Computed values

Within r2SCAN+rVV10 shifted to the HSE06 gap, C6H10Cu2N20 in P21/c is found to have a real part of the refractive index for E ∥ b at 589 nm of 1.76, an index of refraction at 38° to the a-axis for a wavelength of 589 nm of 1.81 and an index of refraction at 589 nm for light polarized 45° from the c-axis of 2.27.
Within r2SCAN shifted to the HSE06 gap, SnCaLi2F8 in I-4 is found to have a RI (long-wavelength limit) of 1.47, a high-frequency dielectric constant of 2.16, a n at 589 nm of 1.48, a birefringence Δn at long wavelengths of 0.011, a Δn at 589 nm of 0.012 and an Abbe's number of 89.
type III GdKP4O12 was studied in r2SCAN meta-GGA, where its unsigned quadrupole coupling constant (QCC) of Gd equals 145 MHz and its highest zero-field quadrupole resonance frequency of the Gd nuclei equals 78.6 MHz.
La3Pd2Cu in P21/m was studied in r2SCAN meta-GGA, where its heat of formation equals -0.61 eV/atom.
Within r2SCAN meta-GGA, FeCa2N2 in Pnma is found to have a Fe 3d PDOS per atom integrated over occupied states of 6.3, a Fe 3d-band center vs. VBM (occupied states) of -2.99 eV, a N 2p PDOS per atom integrated over occupied states of 4.6 and a N 2p-band center vs. VBM (occupied states) of -2.84 eV.
Within r2SCAN+U, holmium orthoferrite (HoFeO3) is found to have an effective mass of electrons of 3.80 mₑ.
Within r2SCAN meta-GGA, Rb2SbOF5 in I4mm is found to have an effective mass of electrons of 0.78 mₑ.
PaNiRbSe3 in Cmcm was studied in r2SCAN + SOC, where its VB spin splitting equals 0.00 meV, its linear-in-k valence-band spin-splitting parameter equals 0.00 eV Å, its CB spin splitting equals 0.00 meV and its SOC-induced spin-splitting parameter α (conduction band) equals 0.00 eV Å.
M-type lutetium tantalate in C2/c was studied in r2SCAN meta-GGA, where its effective mass of electrons equals 1.70 mₑ.
ScSi2 in Cmcm was studied in r2SCAN meta-GGA, where its bulk elastic modulus equals 94 GPa.
Cd3Th in P6_3/mmc was studied in r2SCAN meta-GGA, where its maximum ρλ over the transport axes equals 21.7 ×10⁻¹⁶ Ω m².
Rb2NdPuO6 in Fm-3m was studied in r2SCAN meta-GGA, where its minimum plutonium–oxygen bond distance d_min equals 2.01 Å, its minimum neodymium–oxygen bond distance d_min equals 2.36 Å and its minimum rubidium–oxygen bond distance d_min equals 3.10 Å.
AmCuRa2O6 in I4/mmm was studied in r2SCAN meta-GGA, where its me* in the ab plane equals 5.0 mₑ.
Within r2SCAN+U, FeZnLiNa3O6 in C2 is found to have an effective mass of electrons of 28.00 mₑ.
Within r2SCAN meta-GGA, Al3RuZr3Si2 in P-62m is found to have a Si 3p PDOS per atom integrated over occupied states of 3.0 and a centroid of the occupied Si 3p PDOS (EF = 0) of -3.75 eV.
Within r2SCAN+rVV10, AuLaSb2 in I4/mmm is found to have an average partial charge on lanthanum by Bader partitioning of 1.52 e, an average partial charge on gold by Bader partitioning of -0.57 e and an average partial charge on antimony by Bader partitioning of -0.48 e.